{"compound": "rhombohedral CsTe₂O₆", "space_group": "R3̄m", "method": "r²SCAN", "pressure coefficient of the band gap dE_g/dP [meV/GPa]": 30.0, "calculated bandgap volume deformation potential α_V [eV]": -3.48, "calculated a_V (lowest direct gap) [eV]": -3.34, "bulk modulus [GPa]": 116}